Calculated properties

Within HSE06 on r2SCAN geometries, an O atom (bonded to 1 In and 2 Zn at 1.91 to 2.30 Å) in amorphous indium-zinc oxide (2:1 In:Zn) (defect-free, quenched sample 5) (remark: such values missed their lab check; a learned potential made the glass) is found to have an electric quadrupole coupling constant C_Q of the O-17 nucleus of 4.65 MHz.
Within HSE06 on r2SCAN geometries, an O atom (bonded to 2 Ga and 1 Zn; 2.98 Å from the defect) at interstitial H (charge -1; as a hydroxyl; nearest metals Ga at 2.3 Å, Ga at 2.3 Å, Zn at 3.0 Å, Ga at 3.0 Å and Ga at 3.1 Å) in amorphous gallium-zinc oxide (5:1 Ga:Zn) (remark: such values missed their lab check; a learned potential made the glass; the structure isn't a minimum in HSE06; metals trap two of the electrons) is found to have an electric quadrupole coupling constant C_Q of the O-17 nucleus of 6.01 MHz.
An O atom (bonded to 2 In and 2 Ga; 3.51 Å from the defect) at interstitial H (charge -1; as a hydroxyl; nearest metals Ga at 2.5 Å, Ga at 2.6 Å, In at 2.9 Å, In at 3.1 Å and Ga at 3.3 Å) in amorphous indium-gallium oxide (1:2 In:Ga) was studied in r2SCAN (remark: such values missed their lab check; a learned potential made the glass; it may ionize in a larger cell; metals trap two of the electrons, and in HSE06 such forms are almost never as stable as charge +1), where its electric quadrupole coupling constant C_Q of the O-17 nucleus equals -2.04 MHz and its quadrupolar asymmetry parameter η_Q equals 0.65.
Within LAK on r2SCAN geometries, an O atom (bonded to 3 Ga; 2.79 Å from the defect) at an O vacancy (charge +2; the missing O was bonded to 2 Ga and 1 Zn; nearest metals Ga at 2.1 Å, Ga at 2.4 Å, Ga at 2.8 Å, Ga at 3.0 Å and Zn at 3.2 Å) in amorphous In-Ga-Zn oxide (In:Ga:Zn = 1:4:1) (remark: such values missed their lab check; a learned potential made the glass) is found to have an electric quadrupole coupling constant C_Q of the O-17 nucleus of 5.17 MHz.
An O atom (bonded to 1 In and 2 Ga; to 2 In and 2 Ga without the defect; 3.36 Å from the defect) at an O vacancy holding one H (charge -1; as H on metal; the missing O was bonded to 3 In and 1 Zn; nearest metals In at 1.7 Å, Zn at 1.7 Å, In at 2.1 Å, In at 2.5 Å and Ga at 3.6 Å) in amorphous InGaZnO4 was studied in LAK on r2SCAN geometries (remark: such values missed their lab check; a learned potential made the glass; it may ionize in a larger cell; metals trap two of the electrons, and in HSE06 such forms are almost never as stable as charge +1), where its electric quadrupole coupling constant C_Q of the O-17 nucleus equals -3.11 MHz.
An O atom (bonded to 2 In and 2 Zn at 2.00 to 2.20 Å) in amorphous indium-zinc oxide (1:2 In:Zn) (defect-free, quenched sample 7) was studied in HSE06 on r2SCAN geometries (remark: such values missed their lab check; a learned potential made the glass), where its electric quadrupole coupling constant C_Q of the O-17 nucleus equals -2.99 MHz.
Within r2SCAN, an O atom (bonded to 3 In and 1 Ga; 2.86 Å from the defect) at an O vacancy holding two H (charge +2; as one H on metal and a hydroxyl; the missing O was bonded to 2 In and 1 Ga; nearest metals In at 2.0 Å, In at 2.1 Å, Ga at 2.8 Å, Ga at 3.0 Å and Ga at 3.4 Å) in a-InGaZnO (In:Ga:Zn = 3:2:1) (remark: such values missed their lab check; a learned potential made the glass) is found to have an electric quadrupole coupling constant C_Q of the O-17 nucleus of 3.66 MHz and a quadrupolar asymmetry parameter η_Q of 0.29.
Within HSE06 on r2SCAN geometries, an O atom (bonded to 1 Ga and 2 Zn at 1.88 to 1.98 Å) in amorphous gallium-zinc oxide (1:5 Ga:Zn) (defect-free, quenched sample 6) (remark: such values missed their lab check; a learned potential made the glass) is found to have an electric quadrupole coupling constant C_Q of the O-17 nucleus of 3.61 MHz.
An O atom (bonded to 2 Ga and 1 Zn; 3.78 Å from the defect) at interstitial H (charge -1; as a hydroxyl; nearest metals Ga at 2.5 Å, Zn at 2.5 Å, Zn at 2.5 Å, Zn at 2.6 Å and Ga at 2.7 Å) in amorphous gallium-zinc oxide (2:1 Ga:Zn) was studied in r2SCAN (remark: such values missed their lab check; a learned potential made the glass; metals trap two of the electrons; includes a lasting rearrangement of the glass), where its electric quadrupole coupling constant C_Q of the O-17 nucleus equals 5.13 MHz and its quadrupolar asymmetry parameter η_Q equals 0.25.
Within r2SCAN, an O atom (bonded to 3 In and 1 Ga at 1.90 to 2.26 Å) in amorphous In-Ga oxide (In:Ga = 2:1) (defect-free, quenched sample 6) (remark: such values missed their lab check; a learned potential made the glass) is found to have an electric quadrupole coupling constant C_Q of the O-17 nucleus of 1.96 MHz and a quadrupolar asymmetry parameter η_Q of 0.67.
Within r2SCAN, an O atom (neighbours Ga at 1.92 Å (which has 4 O), Ga at 2.00 Å (4 O), Zn at 2.06 Å (4 O), Zn at 2.26 Å (4 O); 2.39 Å from the defect) at an O vacancy (charge +2; the missing O was bonded to 1 Ga and 3 Zn; nearest metals Ga at 2.0 Å, Zn at 2.1 Å, Zn at 2.7 Å, Zn at 2.8 Å and Ga at 3.4 Å) in a-InGaZnO (In:Ga:Zn = 1:3:6) (remark: such values missed their lab check; a learned potential made the glass; the sign means little, as η is near 1) is found to have an electric quadrupole coupling constant C_Q of the O-17 nucleus of 2.40 MHz and a quadrupolar asymmetry parameter η_Q of 0.98.
An O atom (bonded to 1 In, 1 Ga and 2 Zn; 2.74 Å from the defect) at an O vacancy holding one H (charge -1; as H on metal; the missing O was bonded to 1 Ga and 3 Zn; nearest metals Zn at 1.7 Å, Ga at 2.1 Å, Zn at 2.5 Å, Zn at 2.8 Å and In at 2.8 Å) in a-InGaZnO (In:Ga:Zn = 2:1:2) was studied in LAK on r2SCAN geometries (remark: such values missed their lab check; a learned potential made the glass; it may ionize in a larger cell; metals trap two of the electrons, and in HSE06 such forms are almost never as stable as charge +1), where its electric quadrupole coupling constant C_Q of the O-17 nucleus equals 2.33 MHz.
An O atom (bonded to 2 Ga and 1 Zn at 1.83 to 1.96 Å) in amorphous gallium-zinc oxide (1:2 Ga:Zn) (defect-free, quenched sample 4) was studied in r2SCAN (remark: such values missed their lab check; a learned potential made the glass), where its electric quadrupole coupling constant C_Q of the O-17 nucleus equals 5.60 MHz and its quadrupolar asymmetry parameter η_Q equals 0.20.
An O atom (bonded to 1 In and 2 Ga; 2.75 Å from the defect) at interstitial H (charge -1; as H on metal; nearest metals Ga at 1.5 Å, Ga at 2.6 Å, Ga at 2.9 Å, In at 2.9 Å and Ga at 3.0 Å) in amorphous indium-gallium oxide (1:1 In:Ga) was studied in LAK on r2SCAN geometries (remark: such values missed their lab check; a learned potential made the glass; usually not the lowest form at this charge; includes a lasting rearrangement of the glass), where its electric quadrupole coupling constant C_Q of the O-17 nucleus equals 5.75 MHz.
Within r2SCAN, an O atom (bonded to 4 Zn; 3.19 Å from the defect) at an O vacancy holding one H (charge -1; as H on metal; the missing O was bonded to 1 In and 3 Zn; nearest metals Zn at 2.0 Å, Zn at 2.2 Å, In at 2.2 Å, Zn at 2.4 Å and Zn at 3.2 Å) in amorphous In-Ga-Zn oxide (In:Ga:Zn = 2:1:3) (remark: such values missed their lab check; a learned potential made the glass; it may ionize in a larger cell; metals trap two of the electrons, and in HSE06 such forms are almost never as stable as charge +1) is found to have an electric quadrupole coupling constant C_Q of the O-17 nucleus of -1.82 MHz and a quadrupolar asymmetry parameter η_Q of 0.55.
Within r2SCAN, an O atom (bonded to 2 Ga and 2 Zn; 3.87 Å from the defect) at interstitial H (charge +1; as a hydroxyl; nearest metals Zn at 2.4 Å, Ga at 2.4 Å, Zn at 2.4 Å, Ga at 2.6 Å and Zn at 3.0 Å) in amorphous gallium-zinc oxide (1:1 Ga:Zn) (remark: such values missed their lab check; a learned potential made the glass) is found to have an electric quadrupole coupling constant C_Q of the O-17 nucleus of -2.39 MHz and a quadrupolar asymmetry parameter η_Q of 0.86.